DFT results

Ca5Ge3O11 (space group P-1), Ca vacancy, site 2i at 0.0 0.03 0.24 / r²SCAN with HSE06 band edges / (−/2−) CTL above the VBM: 2.01 eV / (−/2−) CTL below the CBM: 3.18 eV
wurtzite gallium(III) nitride, P incorporated on the N sublattice paired with S incorporated on the N sublattice (PN–SN) / HSE06 / binding energy ((P_N-S_N)• formed from P_N× + S_N•, energy released on pairing): -0.03 eV
La₂₁Mn₈C₁₂Bi₇(100) surface (space group Fm-3m, no. 225), terminated by a half-occupied layer of C, with La₅Bi₅ beneath / r2SCAN / work function φ: 3.09 eV
skutterudite Rh₂Ge₃Se₃(01-12) surface, Se-terminated, with Ge beneath / r2SCAN / work function φ: 4.77 eV
rock salt lead(II) telluride (space group Fm-3m, no. 225), Sb incorporated on the Te sublattice (SbTe) / HSE06 / (0/−) CTL above the VBM: 0.00 eV / (0/−) CTL below the CBM: 1.15 eV
Pb3SnBr8 (space group R-3m) / r²SCAN+rVV10 / monolayer electron affinity χ: 4.08 eV / layer thickness between outermost atomic planes: 3.40 Å / relaxation strain of the exfoliated layer: -0.9 % / bulk interlayer spacing: 6.23 Å / closest atomic contact between neighboring layers: 3.86 Å
KHfS₂F (space group P2₁/m, no. 11), interstitial S (Sᵢ) / r²SCAN with HSE06 band edges / (2+/0) CTL above the VBM: 0.43 eV / (2+/0) CTL below the CBM: 2.32 eV / (0/−) CTL above the VBM: 2.74 eV / (0/−) CTL below the CBM: 0.01 eV / (−/2−) CTL above the VBM: 2.74 eV / (−/2−) CTL below the CBM: 0.01 eV
Ta₃Sn (space group Pm-3n, no. 223), neutral Sn monovacancy (VSn), Sn-rich regime / r2SCAN (remark: ends as Ta on Sn's site beside a vacancy of Ta) / E_form: 2.52 eV
Ba₂CaBi₂ (space group Cmc2₁, no. 36), La incorporated on the Ba sublattice (LaBa), 4a (0, 0.04, 0) / r²SCAN+rVV10 with HSE06 band edges / (+/0) CTL above the VBM: 1.34 eV / (+/0) CTL below the CBM: 0.02 eV
CsSnSe3 (space group P-1), self-trapped hole / r²SCAN+rVV10 / energy gain upon self-trapping: 0.16 eV / energy level above the valence band maximum: 0.61 eV / strain energy of the distorted lattice: 0.45 eV
ordered Mg₀.₂Hg₀.₈Te(100) surface (space group I-4m2, no. 119), MgHg₄Te₅-terminated, with MgHg₄Te₅ beneath, from the bulk band edges / r²SCAN+rVV10 / ionisation energy: 5.19 eV
Rb₂ZnH₄(001) surface (space group Pnma, no. 62), Rb-terminated, with 2 H beneath, from the bulk band edges / HSE06 / electron affinity: -0.38 eV
Mg2HgCdS4 (space group I-42m), Sm on Hg's site / r²SCAN with HSE06 band edges (remark: 4f levels left out) / (+/0) CTL above the VBM: 2.55 eV / (+/0) CTL below the CBM: 0.04 eV
barium yttrium tantalate (Ba₂YTaO₆) (space group I4/m, no. 87), self-trapped hole (STH) / r2SCAN / energy gain upon self-trapping: 0.49 eV / energy level above the valence band maximum: 1.63 eV / strain energy of the distorted lattice: 1.14 eV / barrier height for site-to-site hopping: 0.22 eV
magnesia (MgO) (space group Fm-3m, no. 225), F incorporated on the O sublattice paired with N incorporated on the O sublattice (FO–NO) / HSE06 (remark: F_O–N_O(+4) may not be converged) / net magnetic moment of the defect with charge +4: 0 Bohr magnetons
MnPt3O6 (space group Cmmm), (100) surface, ending in half a plane of Pt over 2 O, from the bulk band edges / r2SCAN / electron affinity: 5.17 eV